Calculated properties

crystal & symmetry & theory & remark & result \\
\hline
HgCd₃S₃Se & Amm2 & v2-sregTM & - & mean electron mass 0.09 m_e \\
SnSc₆GeS₄ & C2/m & AM05 & doubtful: it includes the strain energy of another functional's geometry & energy of formation -1.52 eV/atom \\